At the r2SCAN+rVV10 level, Rb₃ScSb₂Te₆ in C2/m shows a quadrupole coupling size (Sb) of 9.91 MHz and a highest NQR line (Sb) of 2.97 MHz.

At the r2SCAN meta-GGA level, Ba₂Ni in P4₂/mnm shows a mean Bader charge (Ba) of 0.79 e and a mean Bader charge (Ni) of -1.58 e.

At the r2SCAN meta-GGA level, Sc₃B₄ in Immm shows a density of 3.53 g/cm³.

At the r2SCAN meta-GGA level, La₂FeC₄ in Ibam shows a mean Bader basin volume (La) of 20.6 Å³, a mean Bader basin volume (Fe) of 12.2 Å³ and a mean Bader basin volume (C) of 13.4 Å³.